Simulation summary

| Crystal | Symmetry | Case | Theory | γ_surf [J/m2] |
|---|---|---|---|---|
| cubic TaMnFeSn(110) slab | F-43m, #216 | 12.9 Å thick layer | PET-OMat-S (machine-learned potential) | 1.82 |